Simulation summary

Within r2SCAN + spin-orbit coupling, holes in tantalum orthoborate (space group I4_1/amd) is found to have a thermopower S with 1e+18 carriers/cm³ at 900 K of 771 uV/K, a thermopower S with 1e+19 carriers/cm³ at 900 K of 573 uV/K, a thermopower S with 1e+20 carriers/cm³ at 900 K of 376 uV/K and a thermopower S with 1e+21 carriers/cm³ at 900 K of 190 uV/K.

Within r²SCAN, BaAl4O7 (space group C2/c) is found to have a frequency of the most intense Raman mode of 386 1/cm, an area fraction of the most intense Raman line in per cent of 13, a scattering efficiency of the strongest Raman line of 7.4 ×10⁻⁹ per cm per sr, a Raman efficiency summed over all modes of 58 ×10⁻⁹ per cm per sr and a mean optical dielectric constant of 2.72.